## orthorhombic Ni₂PtFe (Imma), (110)-oriented surface, film thickness 4.2 Å
DFT-PBEsol results
average nearest-neighbour interatomic distance: 2.445 Å
separation of the film's two opposite outermost atomic planes: 2.197 Å
minimum nearest-neighbour distance: 2.410 Å

## NiO (Fm-3m), (001) surface, 6.1 Å film
DFT-PBEsol results
remark: doubtful
average nearest-neighbour interatomic distance: 2.000 Å
separation of the film's two opposite outermost atomic planes: 4.159 Å
minimum nearest-neighbour distance: 1.948 Å

## LaPt2GeSi (Pmm2), (010) surface, 15.1 Å film
DFT-PBEsol results
average nearest-neighbour interatomic distance: 2.581 Å
separation of the film's two opposite outermost atomic planes: 13.57 Å
minimum nearest-neighbour distance: 2.400 Å

## orthorhombic CuCoSi₂ (Pmn2₁), (100)-oriented surface, film thickness 8.5 Å
DFT-PBEsol results
average nearest-neighbour interatomic distance: 2.250 Å
separation of the film's two opposite outermost atomic planes: 6.805 Å
minimum nearest-neighbour distance: 2.194 Å